Ba5In2P6 [Pbam] was studied in r2SCAN+rVV10, where its mh* (∥ c) equals 0.34 mₑ, its effective hole mass parallel to b equals 1.8 mₑ and its effective hole mass parallel to a equals 34 mₑ.

Within r2SCAN+rVV10, UI2Br4 [P-1] is found to have a hole mass 4° off [10−1] of 1.2 mₑ, a hole mass 10° off [101] of 2.2 mₑ and a mh* (4° from b*) of 14 mₑ.

Tl3UGe2Te6 [C2/m] was studied in r2SCAN+rVV10, where its maximum spin moment within an atomic sphere equals 1.77 μB.

Au2Al2Sn [I4/mmm] was studied in r2SCAN, where its density of states at the Fermi level with spin-orbit coupling equals 0.39 per eV per atom.

LaGdOs2P2O2 [P4mm] was studied in r2SCAN, where its number of 4f electrons per gadolinium atom in filled states equals 7.1, its normalized first moment of the occupied Gd 4f projected density of states about EF equals -4.89 eV, its number of 5d electrons per osmium atom in filled states equals 7.2, its normalized first moment of the occupied Os 5d projected density of states about EF equals -3.03 eV, its number of 3p electrons per phosphorus atom in filled states equals 3.4 and its normalized first moment of the occupied P 3p projected density of states about EF equals -4.69 eV.

Cs3Ca2US6 [C2/m] was studied in r2SCAN+rVV10, where its absolute value of the spin moment μS at the U site (SOC included) equals 1.10 μB and its total spin magnetic moment with spin-orbit coupling equals 0.93 μB per formula unit.

Within r2SCAN+rVV10 shifted to the HSE06 gap, C13H12ClN3O3S [P-1] is found to have a 589 nm refractive index along an indicatrix axis inclined at 60° to b of 1.75, a real part of the refractive index at 589 nm with the electric field 30° off the a axis of 1.83 and a 589 nm refractive index along an indicatrix axis inclined at 41° to b of 1.96.

krausite (KFe(SO4)2·H2O) was studied in HSE06, where its largest sphere-integrated Fe moment magnitude equals 4.08 μB.

Within HSE06, Na2CdPuSe4 [P2/m] is found to have a calculated lowest direct bandgap of 1.11 eV.

Within r2SCAN, PdAu6Zn2 [C2/m] is found to have a first-neighbor distance r(Au–Zn) of 2.61 angstrom and a first-neighbor distance r(Pd–Au) of 2.82 angstrom.

Within r2SCAN, Co3RuS8 [R-3] is found to have an average partial charge on cobalt by Bader partitioning of 0.74 e, an average partial charge on ruthenium by Bader partitioning of 0.68 e and an average partial charge on sulfur by Bader partitioning of -0.36 e.

Zr2Pd2AlBi [I-42d] was studied in r2SCAN, where its Al quadrupolar coupling constant CQ (absolute value) equals 0.922 MHz, its frequency of the uppermost Al NQR line equals 0.277 MHz, its Vzz(Bi) equals 3.98 ×10²¹ V/m², its Bi-site field-gradient asymmetry parameter equals 0.00, its Bi quadrupolar coupling constant CQ (absolute value) equals 40.6 MHz and its frequency of the uppermost Bi NQR line equals 6.77 MHz.

Within r2SCAN+rVV10 shifted to the HSE06 gap, ReBrCl6 [C2/c] is found to have a calculated absorption onset relative to the band gap of 0.03 eV, a photon energy at which the direct absorption coefficient reaches 10 μm⁻¹ of 2.14 eV, an optical absorption coefficient for vertical transitions at a wavelength of 589 nm of 4.1 per μm and an ideal PCE at 0.5 μm absorber thickness (direct transitions only) of 28.9 %.

MgTaRuRh [F-43m] was studied in r2SCAN, where its L* value equals 74, its CIELAB a* equals 5, its yellowness (b*) equals -3 and its chroma C* equals 6.

Within HSE06, K3SbTe4 [I-43m] is found to have a calculated lowest direct bandgap of 1.02 eV, a calculated Eg^SOC of 0.97 eV and a calculated lowest direct bandgap including spin-orbit interaction of 0.97 eV.

Ti2WPd [P4/mmm] was studied in r2SCAN, where its elastic stiffness C11 equals 270 GPa, its elastic stiffness C12 equals 166 GPa, its elastic stiffness C13 equals 124 GPa, its elastic stiffness C33 equals 278 GPa, its elastic stiffness C44 equals 60.6 GPa and its elastic stiffness C66 equals 65.0 GPa.